compound  space group  case  functional  remark  result
Al(CH3CH(CH2)CH3)2(dmap) adsorbed on Al/Cu-terminated θ-CuAl2(101)  -  dmap: 1-dimethylamino-2-propoxide  r2SCAN+rVV10//rev-vdW-DF2  the same calculation in rev-vdW-DF2 missed its lab check on binding energies  adsorption free energy in the harmonic approximation at 200 °C and 10 Pa -0.38 eV; adsorption free energy in the harmonic approximation at 300 °C and 10 Pa -0.07 eV; adsorption free energy in the harmonic approximation at 400 °C and 10 Pa 0.23 eV
non-crystalline In–Ga–Zn oxide with [In]:[Ga]:[Zn] = 1:1:2  -  O atom (neighbours Ga at 1.98 Å (which has 4 O), In at 2.06 Å (6 O), In at 2.09 Å (5 O); 2.55 Å from the defect) at interstitial H (charge -1; as H on metal; nearest metals Zn at 1.6 Å, Ga at 1.7 Å, Ga at 3.5 Å, In at 3.5 Å and In at 3.6 Å)  r²SCAN  not checked against measurements; a learned potential made the glass; usually not the lowest form at this charge; without the cell's charged background, about 0.2 eV higher per unit of positive charge; with the core hole its sign may differ  initial-state O 1s binding energy relative to the average for oxygen in the defect-free film -0.34 eV; initial-state oxygen 1s core-electron binding energy minus that of the same atom without the defect -1.22 eV
GaN(0001) slab with a mixed top termination of 75% Ga–OH and 25% Ga–H₂O  -  C atom (in C2H6Al; bonded to 3 H and Al; one of 2 alike) of the adsorbed product of the step O-H* + AlMe3 → O-AlMe2* + CH4, adsorbate coverage of 0.95 per nm²  PBEsol ΔSCF on r2SCAN+rVV10 geometries  not checked against measurements; the slab has an unscreened polarization field; the surface is metastable, as it has a lower form; the product may have lower forms  ΔE_B(C 1s) relative to gaseous Me3Al (reference C bound to 3 H and Al) -1.57 eV
hexagonal La₂O₃(0001) hydroxylated to 10.0 OH groups/nm²  -  O atom (in C4H10AlO; bonded to C and Al, and to La of the surface; accepting 2 H bonds from O) of the adsorbed product of the step O-H* + AlMe2(OiPr) → O-AlMe(OiPr)* + CH4, adsorbate coverage of 0.83 per nm²  r2SCAN+rVV10  one of several forms of this termination; the surface is metastable, as it has a lower form; the product may have lower forms  d(O–C) 1.43 Å; d(O–Al) 1.79 Å; oxygen–lanthanum bond distance to the surface 3.03 Å; minimum H-to-acceptor distance in H-bonds accepted from oxygen donors 2.08 Å; height relative to the topmost heavy atom of the surface before adsorption 1.2 Å
hydroxylated monoclinic ZrO₂(-111), with 4.5 bridging OH per nm²  -  reaction O-H* + Sn(NMe2)4 → O-Sn(NMe2)3* + HNMe2 (first ligand exchange), A_cell = 1.33 nm²  HSE06-D3(BJ)//r2SCAN+rVV10  not checked against measurements; includes a rearrangement of the surface  energy of adsorption of the unreacted species (exothermic taken as negative) -2.38 eV
Ga dangling bond (backed by three N) with added NH2 near the interface of HfO2 on GaN(0001)  -  0.7 Å from the HfO₂/Ga-face GaN(0001) interface (interface 1), on the GaN side  HSE  one site in one model; shallow levels aren't counted; a lower structure may be missing; the passivant also bonds to other atoms; its depth differs with its charge  most stable defect charge state with the Fermi energy at the valence-band maximum of GaN 2 e; equilibrium charge state with E_F at the conduction band edge of GaN 0.00 e
bare β-Ga2O3(010)  -  Mo atom (bonded to 6 C, and to Ga of the surface) of intact adsorbed Mo(CO)6, coverage 0.73 per nm²  r2SCAN ΔSCF on r2SCAN+rVV10 geometries  not checked against measurements; the surface is metastable, as it has a lower form; less sure for a transition metal in a compound  Mo 3d5/2 chemical shift relative to Mo bonded to 6 C in gas-phase hexacarbonylmolybdenum(0) 0.09 eV; initial-state part of the Mo 3d5/2 shift (relative to Mo bonded to 6 C in gaseous hexacarbonylmolybdenum) 1.21 eV; final-state (screening) part of the Mo 3d5/2 shift (relative to Mo bonded to 6 C in gaseous hexacarbonylmolybdenum) -1.12 eV
polar orthorhombic (Pca21) HfO₂ with La on 6.25% of the cation sites and V on 6.25% of the cation sites  -  zero stress, one Hf₂₈La₂V₂O₆₄ special quasirandom structure (SQS)  GGA-PBEsol  linear only in small fields  mean strain-clamped static permittivity, electronic plus ionic 29.0; static relative permittivity ε_r along the long axis a at constant strain 26.4; static dielectric tensor component ε_22 at constant strain 29.4; static dielectric constant parallel to the polarization axis c at constant strain 31.3
reaction of H₃O⁺(aq) with the HfO₂ model cluster Hf(OH)₃-OHf(OH)₃ that hydrolyzes the Hf–O bond  -  6 more waters included explicitly, 1 mol dm⁻³ etchant, proceeds by hydrolysis  LC-ωPBE-D3(BJ)/SMD//B3LYP-D4  this method missed its lab check; the change with temperature is unreliable; the metal has fewer neighbors than in many solids, so may react far more easily than its film; the metal may hold too few waters; ωB97M-V's barriers on metals are below measured ones; forms with a further bridge, which can be much lower, were left out  log10 of the reaction rate per bond in 1/s from the Eyring equation at 80 °C with 1 M etchant 3.3; log10 of the reaction rate per bond in 1/s from the Eyring equation at 160 °C with 1 M etchant 5.1
HfO₂  Pca2₁  defect pair of a tantalum dopant on a hafnium site and a silicon dopant on a hafnium site, charge -2, spin 1/2, about C1 symmetry, nucleus: Hf with 7 O at 2.01 to 2.38 Å, 3.36 Å from the atom with the most spin  HSE  hardly checked against measurements for such a metal; the electron may be partly the host's own; the isotropic part lacks core polarization  A_iso(¹⁷⁷Hf) 7.50 MHz; ¹⁷⁷Hf anisotropic hyperfine parameter b (A∥ = a + 2b) 0.23 MHz
H interstitial near the interfaces of ZrO₂ on SiO₂ on Si(001)  -  first SiO₂/ZrO₂ interface (no. 2), 2.1 Å into the amorphous SiO₂, 1 O bonding in the +1 charge state, 1 Zr bonding in the -1 charge state  HSE  one site in one model; one charge is only metastable; this method missed its lab check  +1/0 trap level above the silicon valence band edge 2.65 eV; distance of the (+1/0) trap level below E_C of Si -1.52 eV; (+1/0) charge transition level above the a-SiO₂ VBM 6.28 eV; separation between the amorphous SiO₂ conduction-band edge and the +1/0 trap level, E_C − E_t 1.19 eV; (+1/0) charge transition level above the a-ZrO₂ VBM 5.74 eV; separation between the amorphous ZrO₂ conduction-band edge and the +1/0 trap level, E_C − E_t -0.68 eV
HfZrO4  Pc  C on O's site, on the O site with 2 Hf + 2 Zr neighbours at a mean 2.19 Å, and after taking an electron on the O site with 2 Hf + 2 Zr neighbours at a mean 2.19 Å, net spin 0 μB at charge +4 and 1 μB at charge +3, in a metastable form at charge +3  HISS  it has rearranged away from the named sites; the carrier changes its orbital on the way; such barriers missed their lab check, and real ones can be far lower  activation barrier for capture of an electron at charge +4, Marcus model 0.01 eV
bare GaAs(110)  -  F atom (in F3S, which has no bond to the surface; bonded to S; F-S 1.57 Å; one of 2 alike) of reacted SF6 (split into F3S (with no bond to the surface) and 3 × F (on Ga)), coverage 0.74 per nm²  r2SCAN on r2SCAN+rVV10 geometries  other products may be lower  ground-state partial charge on F from Bader analysis -0.67 e
initially clean Ru(0001) with 5.3 Cl atoms added per nm²  -  recoil ejection of RuCl from the surface, kick along the outward normal to the group fragment of 1 Ru and 1 Cl as a whole with ligands that it shared with its neighbours, which has 9 Ru-Ru and 2 Cl-Ru bonds to the surface and whose Ru lies 1.96 Å below the highest atom, 0.76 nm² cell at 0 K, one trajectory after a recoil of 9.321 eV  r2SCAN molecular dynamics  -  rise of the fragment of 1 Ru and 1 Cl (at 153.76 fs) 3.53 Å; rise of the fragment of 1 Ru and 1 Cl (at 198.42 fs) 4.02 Å; rise of the fragment of 1 Ru and 1 Cl (at 256.47 fs) 4.50 Å
α-cristobalite SiO₂(101) surface with 4.9 Cl atoms per nm²  -  one impact of a neutral 25 eV Ar atom, 0° incidence (along the normal), aimed 0.1 Å from the top Si atom, passing an Cl 1.9 Å above the top at 0.79 Å and an Si at the top at 0.10 Å, slab temperature 0 K, depths from the uppermost host atom, positive into the slab  r2SCAN molecular dynamics  one trajectory, not a mean  distance from the impinging particle to its closest neighbor after 40.1 fs of simulation time 2.69 Å; distance from the impinging particle to its closest neighbor after 51 fs of simulation time 2.41 Å; distance from the impinging particle to its closest neighbor after 74.7 fs of simulation time 2.79 Å; distance from the impinging particle to its closest neighbor after 131 fs of simulation time 2.79 Å; distance from the impinging particle to its closest neighbor after 242 fs of simulation time 3.76 Å; distance from the impinging particle to its closest neighbor after 315.5 fs of simulation time 4.04 Å
amorphous In-Zn oxide (In:Zn = 1:5)  -  O atom (bonded to 2 In and 3 Zn at 2.03 to 2.42 Å), defect-free, quenched sample 5  r2SCAN with semicore states  such values missed their lab check; a learned potential made the glass  nuclear quadrupole coupling constant C_Q of ¹⁷O -1.69 MHz
bare Mo(110)  -  band of the antisymmetric deformation of CH3 bonded to three Mo (mixed with the umbrella of CH3 bonded to three Mo; the lower in wavenumber of 2 such; one mode per cell) at the reacting site after the step Pt(MeCp)Me3 → Pt(MeCp)Me2* + Me*, 1.1 nm² cell  GGA-PBEsol  not checked against measurements; other bonds also changed, which the equation doesn't show; the product may have lower forms  IR intensity per cell with the field normal to the surface 0.0 km/mol
crystalline InGaZnO₄ (R3m) containing 7.7×10²⁰ cm⁻³ of substitutional B on 6.25% of the Zn positions  -  crystalline, separate Ga and Zn layers, periodic dopants (q = 0, site sym. m), undoped r2SCAN cell, w/o SOC  r²SCAN  the same calculation in HSE06 missed its lab check; another form is close in energy, and other methods may prefer it  optical bandgap increase with E_F raised rigidly in the undoped host bands to give the same electron count 1.005 eV; optical effective mass of the undoped host in the rigid-band approximation at the same electron concentration 0.391 m_0; unscreened plasmon energy of the undoped host at matched electron density in the rigid-band approximation (RBA) 1.64 eV
amorphous GaZnO_x (Ga/Zn = 1/2)  -  Zn atom (bonded to 4 O; 3.21 Å from the defect) at an O vacancy holding one H (charge -1; as H on metal; the missing O was bonded to 4 Zn; nearest metals Zn at 1.8 Å, Zn at 1.8 Å, Zn at 2.0 Å, Zn at 2.2 Å and Ga at 3.1 Å)  HSE06 on r2SCAN geometries  such values missed their lab check; a learned potential made the glass; it may ionize in a larger cell; metals trap two of the electrons, and in HSE06 such forms are almost never as stable as charge +1  ⁶⁷Zn quadrupolar coupling constant C_Q 30.5 MHz
supported Ta_6 cluster on a single layer of MoTe₂  -  no chemical reaction with the support  HSE06+D3(BJ)//r2SCAN+rVV10  the same calculation in r2SCAN+rVV10 missed its lab check; the program warned about an electronic state; the flat form isn't level  energy of the heaped or upright form relative to the flat-lying form -2.91 eV
gas-phase formation of In(SiCl₃)F₂ and SiCl₃F from InF₃ and Si₂Cl₆ by silylation  -  -  ωB97M-V//ωB97X-D3(BJ)  not checked against measurements  enthalpy barrier at 298 K with respect to the free reactants on the singlet potential energy surface 3.2 kJ mol⁻¹
non-crystalline In–Ga–Zn oxide with [In]:[Ga]:[Zn] = 1:1:4  -  O atom (bonded to 1 Ga and 2 Zn; 3.65 Å from the defect) at an O vacancy holding two H (charge +2; as one H on metal and a hydroxyl; the missing O was bonded to 2 In and 2 Zn; nearest metals In at 1.9 Å, Zn at 2.1 Å, Zn at 2.2 Å, Ga at 3.1 Å and In at 3.2 Å)  r²SCAN  such values missed their lab check; a learned potential made the glass  nuclear quadrupole coupling constant C_Q of ¹⁷O 5.13 MHz; EFG tensor asymmetry 0.44
an O vacancy with added H near the interface of Al2O3 on In-terminated InP(001)  -  0.1 Å into the amorphous Al2O3 from interface 1, the upper cation-terminated (001) face of InP against Al2O3  TASK  one site in one model; shallow levels aren't counted; the passivant doesn't stay bonded at the defect; a nearby site is lower; a lower state of another sort isn't counted; includes a wider rearrangement of the stack  most stable defect charge state with the Fermi energy at the valence-band maximum of InP 3 e; equilibrium charge state with E_F at the conduction band edge of InP -1 e
AlF₃  -  lattice Al atom given an initial recoil energy, α-AlF₃ structure, bonded to 6 F, 176-atom supercell at 0 K, recoil about 3° from [10-10] and 40° from the nearest bond direction, passing 1.1 Å from the F atom 1.4 Å ahead, single trajectory at a 81 eV recoil  r2SCAN molecular dynamics  -  recoil atom kinetic energy after 36.15 fs 21.62 eV; recoil atom kinetic energy after 53.98 fs 0.88 eV; recoil atom kinetic energy after 80.65 fs 0.22 eV; recoil atom kinetic energy after 121.65 fs 1.38 eV; recoil atom kinetic energy after 182.99 fs 1.31 eV; recoil atom kinetic energy after 269.62 fs 0.05 eV
Pd₂Si  P-62m  interstitial boron (Bᵢ) diffusion, along the axis of minimum mobility, little anisotropy  RPBE + harmonic transition-state theory on rescaled r2SCAN geometries and vibrations  not checked against measurements  log10 of the diffusion coefficient in m²/s at 100 °C -21.1; log10 of the diffusion coefficient in m²/s at 400 °C -14.5; log10 of the diffusion coefficient in m²/s at 800 °C -11.5; diffusion E_a (local Arrhenius slope, 400 °C) 1.08 eV; log10 D_0 (D_0 in m²/s, T = 400 °C) -6.4
gas-phase ligand exchange Pt(MeCp)(CH3)3 + SiH(CH3)3 → PtH(MeCp)(CH3)2 + Si(CH3)4  -  -  ωB97M-V//ωB97X-D3(BJ)  not checked against measurements  enthalpy of reaction at 298 K -62.3 kJ mol⁻¹; molar Gibbs energy change on reaction at 100 °C and a pressure of 1 bar -60.0 kJ mol⁻¹; molar Gibbs energy change on reaction at 200 °C and a pressure of 1 bar -59.9 kJ mol⁻¹; molar Gibbs energy change on reaction at 300 °C and a pressure of 1 bar -59.9 kJ mol⁻¹; molar Gibbs energy change on reaction at 400 °C and a pressure of 1 bar -60.0 kJ mol⁻¹
gaseous MnOF  -  name: fluorooxomanganese  G0W0@ωB97X-D3(BJ)//ωB97X-D3(BJ)  not checked against measurements; spin-contaminated  BE of occupied level 13 (levels counted from the highest, degeneracies grouped) 15.3 eV; BE of occupied level 14 (levels counted from the highest, degeneracies grouped) 15.8 eV; BE of occupied level 15 (levels counted from the highest, degeneracies grouped) 27.9 eV; BE of occupied level 16 (levels counted from the highest, degeneracies grouped) 29.6 eV; BE of occupied level 17 (levels counted from the highest, degeneracies grouped) 35.1 eV
MgO  -  defect pair of the magnesium vacancy and a titanium dopant on a magnesium site, charge +1, spin 1/2, about Cs symmetry, nucleus: O with 5 Mg at 2.01 to 2.05 Å, 3.05 Å from the atom with the most spin  HSE  HSE06, which gave the structure, may spread the hole too far  smallest-magnitude principal value of the ¹⁷O hyperfine tensor 2.81 MHz; ¹⁷O principal hyperfine coupling constant (middle by magnitude) 2.81 MHz; oxygen-17 hyperfine interaction tensor eigenvalue farthest from zero -17.0 MHz; core correction A_1c to the ¹⁷O Fermi-contact hyperfine coupling 5.40 MHz
amorphous In-Ga-Zn oxide (In:Ga:Zn = 1:4:1)  -  O atom (bonded to 3 Ga; 2.90 Å from the defect) at interstitial H (charge -1; as a hydroxyl; nearest metals Ga at 2.5 Å, Zn at 2.5 Å, Ga at 2.5 Å, Ga at 2.5 Å and Ga at 2.7 Å)  r²SCAN  not checked against measurements; a learned potential made the glass; metals trap two of the electrons, and in HSE06 such forms are almost never as stable as charge +1; includes a lasting rearrangement of the glass; without the cell's charged background, about 0.2 eV higher per unit of positive charge; with the core hole its sign may differ  initial-state O 1s binding energy relative to the average for oxygen in the defect-free film 0.10 eV; initial-state oxygen 1s core-electron binding energy minus that of the same atom without the defect 0.02 eV
O-vacancy defect near the interface of an amorphous Y₂O₃ film on amorphous SiO₂  -  distance to interface 1 = 1.7 Å, in a-Y₂O₃, Y coordination number 4  HSE  one site in one model  total spin magnetisation in charge state 0 0.00 μB; d_min(Y–Y) across the vacancy, q = 0 3.31 Å
SiC  F-43m  Fe on Si's site at the C core of the Lomer edge dislocation, Burgers vector 1/2⟨110⟩, line along ⟨110⟩, glide plane (001), core structure: 5/7 ring, one defect per 12.3 Å of line  r²SCAN  this method missed its lab check in Si; the crystal between the cell's cores is strongly sheared  defect–dislocation binding energy at E_F = E_V + 0.34 eV, positive for attraction 1.08 eV; defect–dislocation binding energy at E_F = E_V + 1.66 eV, positive for attraction 1.41 eV
amorphous In-Ga-Zn oxide (In:Ga:Zn = 3:2:1)  -  O atom (bonded to 1 In, 1 Ga and 1 Zn; 2.54 Å from the defect) at an O vacancy holding one H (charge +1; as H on metal; the missing O was bonded to 2 In, 1 Ga and 1 Zn; nearest metals Ga at 1.9 Å, Zn at 2.1 Å, In at 2.3 Å, In at 2.7 Å and In at 3.2 Å)  LAK on r2SCAN geometries  such values missed their lab check; a learned potential made the glass  nuclear quadrupole coupling constant C_Q of ¹⁷O 2.36 MHz